First-principles data

Q: What does hybrid DFT (HSE06) give for a Zn–Zn defect pair (Zn(Si)–Zn(Si)) in diamond cubic Si (charge 0, spin 1, about D3d symmetry, nucleus: Si with 4 Si at 2.36 Å, 3.83 Å from the atom with the most spin, mean of 6 alike) (remark: the ground state is unsure; probably depends on the cell's size)?
A: The integrated spin magnetization in the atom's Voronoi volume is 0.015 electrons, the s-orbital spin population in the atom's PAW sphere is 0.001 electrons and the p-projected spin magnetization within the atom's PAW sphere is 0.007 electrons.

Q: What does LAK on r2SCAN geometries give for an In atom (bonded to 4 O; 3.01 Å from the defect) at an O vacancy holding one H (charge +1; as H on metal; the missing O was bonded to 3 In and 1 Zn; nearest metals In at 2.0 Å, Zn at 2.5 Å, In at 2.6 Å, In at 2.8 Å and In at 3.0 Å) in amorphous oxide of In and Zn in the atomic ratio 5:1 (remark: such values missed their lab check, which had only other elements; a learned potential made the glass)?
A: The quadrupole coupling constant C_Q of ¹¹⁵In is 285 MHz.

Task: estimate the DFT-PBEsol result for Nb2CS MAX phase (cell and coordinates from the r²SCAN meta-GGA).
Answer: G/A (ballistic) across (0001) 0.363 ×10¹⁵ S/m², G/A (ballistic) across (10-10) 0.759 ×10¹⁵ S/m², G/A (ballistic) across (11-20) 0.746 ×10¹⁵ S/m² and G/A (ballistic) across (10-11) 0.748 ×10¹⁵ S/m²

Q: What does PBE0-D3(BJ)//ωB97X-D3(BJ) give for dissociative electron capture by gaseous RuF2Cl2 to give RuF2Cl + Cl⁻ (remark: not checked against measurements; a ground state's spin is unsure)?
A: The minimum energy thermochemically required for the reaction at 0 K is -1.34 eV.

Q: What does ωB97M-V//ωB97X-D3(BJ) give for the gas-phase dissociative electron attachment e⁻ + ZnMe(OSiMe3) → ZnMe + OSiMe3⁻ (remark: not checked against measurements)?
A: The minimum energy thermochemically required for the reaction at 0 K is 1.70 eV.

Task: estimate the r2SCAN + one-dimensional multiphonon theory with HSE06 coupling result for a missing Hf atom in monoclinic HfO2 (space group P2_1/c, monoclinic) (total spin moment of 0 μB in the 0 charge state and 1 μB in the -1 charge state) (remark: a lower electronic state was found; the carrier changes its orbital on the way; one vibration describes it poorly; the host also self-traps holes; other routes probably dominate; such values missed their lab check badly, and real capture can be far faster).
Answer: direct NMP hole capture cross section, 300 K, charge state -1 9.8e-16 cm²

Task: estimate the r2SCAN+rVV10 result for a single layer of SnS-type GeSe (at +4% strain along the zigzag axis with the other axis held, uniform polarization reversal at fixed lattice, s is the path length over all atoms) (remark: not checked against measurements).
Answer: energy at s = 0.2 Å relative to the initial state 68.1 meV per 4-atom cell, energy at s = 0.39 Å relative to the initial state 226.3 meV per 4-atom cell, energy at s = 0.64 Å relative to the initial state 352.2 meV per 4-atom cell, energy at s = 0.94 Å relative to the initial state 244.6 meV per 4-atom cell and energy at s = 1.17 Å relative to the initial state 198.0 meV per 4-atom cell

Task: estimate the r2SCAN+rVV10 result for one H2O molecule in amorphous SiO2 of low density (at one cell's lowest site, centred 3.02 Å from the nearest atom of the undisturbed glass, closest contact H to O 2.21 Å) (remark: not checked against measurements; the glass is a bond-switching model).
Answer: incorporation energy relative to the isolated gas species (negative if bound) -0.50 eV and zero-point energy correction to the solution energy 0.07 eV

Task: estimate the hybrid DFT (HSE06) result for interstitial C in β-Si3N4 (space group P63/m) (charge +1, spin 1/2, about C1 symmetry, nucleus: Si with 4 N at 1.70 to 1.73 Å, 2.54 Å from the atom with the most spin) (remark: the isotropic part lacks core polarization).
Answer: weakest principal silicon-29 hyperfine coupling -75.7 MHz, middle principal silicon-29 HFC value by magnitude -76.3 MHz and ²⁹Si principal hyperfine coupling constant of largest magnitude -92.4 MHz

Q: What does r2SCAN on r2SCAN+rVV10 geometries give for one Ne atom in porous organosilicate glass (SiCOH) with two methyl groups to three Si (modelled as Si27C18O45H54) (at one cell's bottleneck, centred 2.69 Å from the nearest atom of the undisturbed glass, closest contact Ne to H 2.71 Å) (remark: not checked against measurements; the glass is a bond-switching model; a lower path may be missing; the top is approximate, as no saddle converged)?
A: The gas permeation barrier, taken as the maximum insertion energy along the easiest path through the glass with respect to the free gas is -0.02 eV and the bottleneck energy of the easiest diffusion path through the glass, relative to the most stable site is 0.03 eV.

Q: What does r2SCAN+rVV10 give for the reaction Si-N + H2O → Si-OH + H-N of one molecule with one Si-N bond in a-SiN:H with 20 at.% H (Si44N62H26 model) (one bond chosen as representative, 1.71 Å long, coordination 4 N at the attacked Si and 3 Si at the leaving N, angles to the bond at that N 111° and 131°) (remark: the glass is a bond-switching model)?
A: The zero-point energy correction to the pre-reaction complex energy (relative to the free gas and the empty glass) is 0.12 eV.

Task: estimate the DD-r2SCAN result for Cu on Ga's site in beta-Ga2O3 (space group C2/m) (on the Ga site with 6 O neighbours at a mean 2.00 Å, net spin 2 μB at charge 0 and 1 μB at charge -1) (remark: such values missed their lab check).
Answer: vertical transition energy for radiative electron capture, initial charge state 0 1.78 eV and optical ionization energy (vertical) for electron detrapping from charge -1 3.92 eV